Within PET-MAD-S 1.6 (machine-learned potential), a 2D sheet of tellurium monoiodide (strained +1.5% along both in-plane axes) is found to have an energy relative to the unstrained cell of 1.243 meV/atom and a mean in-plane stress, positive in tension of 0.245 N/m.

Within PBE, GaAl2PAs2 (Cm) (-0.75% biaxial strain in the (001) plane) is found to have a volume of 22.4 Å³ per atom.